Calculated properties

The Zr–Ca complex (Zr_Y–Ca_Y) in cubic yttrium oxide (charge +1, spin 1/2, on the Y site with 6 O at a mean 2.28 Å and the Y site with 6 O at a mean 2.28 Å, about C1 symmetry, nucleus: O with 4 Y at 2.22 to 2.37 Å, 2.98 Å from the atom with the most spin) was studied in HSE06, where its ¹⁷O A-tensor eigenvalue of smallest magnitude equals 0.32 MHz, its ¹⁷O HFC principal value A_ii (second largest in magnitude) equals 0.51 MHz, its oxygen-17 hyperfine interaction tensor eigenvalue farthest from zero equals -22.1 MHz and its core-polarization contribution to the ¹⁷O isotropic hyperfine coupling constant equals 6.27 MHz.